DFT results

At the r²SCAN+rVV10 level, the etch step (*O)SiF3 + COF2(g) → *OCOF + SiF4(g) (COF2 breaking the last Si-O back bond; once the site has reacted with 2 HF) on a-SiO₂ with 4.1 F atoms/nm² (reacting Si initially has nearest neighbors F at 1.56, 1.57 and 1.57 Å and O at 1.60 Å and loses its bond to the one at 1.60 Å, 1.45 nm² cell) (remark: one patch of a glass that a learned potential made; one site of one small amorphous model; the surface is metastable, as it has a lower form) shows a change in outward dipole moment per cell from the initial surface to the transition state of 0.01 e Å and a change in outward dipole moment per cell after the reaction step and removal of any gaseous product, relative to the surface before the step of -0.14 e Å.